First-principles data

## oxygen vacancy (V_O) in the vicinity of the HfO2/Si(001) interface, interface 2 between the lower (001) face of Si and amorphous HfO2, 2.6 Å into the HfO2, 3 Hf nearest neighbours
r2SCAN results
remark: one site in one model; one charge is only metastable; the glass itself may hold the carrier; a lower structure may be missing; the same calculation in HSE06 missed its lab check
(+2/+1) charge transition level above the Si VBM: 1.04 eV

## regular Si-Si bond with added 2 F near the interface of SiO2 on Si(001) (model 2), in the silicon, 1.9 Å away from interface 1
HSE06 results
remark: one site in one model; one charge is only metastable; the defect moves or rebonds away from this site; this method missed its lab check
(+1/0) charge transition level above the Si VBM: -2.93 eV

## nitrogen vacancy (V_N) in the vicinity of the Si3N4/Si(001) interface, a-Si3N4 side, 3.3 Å from interface 2, site with 3 Si nearest neighbors
r2SCAN results
remark: one site in one model; one charge is only metastable; the same calculation in HSE06 missed its lab check
(0/-1) charge transition level above the Si VBM: -0.21 eV

## nitrogen vacancy (V_N) in the vicinity of the Si4O5N2/Si(001) interface, 0.6 Å into the Si from interface 1, Si coordination 3
r2SCAN results
remark: one site in one model; one charge is only metastable; the carrier is trapped on other atoms nearby; the same calculation in HSE06 missed its lab check
(+1/0) charge transition level above the Si VBM: -0.14 eV

## O vacancy near the interface of HfO2 on SiO2 on Si(110), Hf-coordinated site (CN = 3) in a-HfO2, d = 3.5 Å from interface 2, the first SiO2/HfO2 junction
TASK results
remark: one site in one model; one charge is only metastable; the glass itself may hold the carrier; the defect moves or rebonds away from this site; a lower structure may be missing; the same calculation in HSE06 missed its lab check
(+2/+1) charge transition level above the Si VBM: 1.30 eV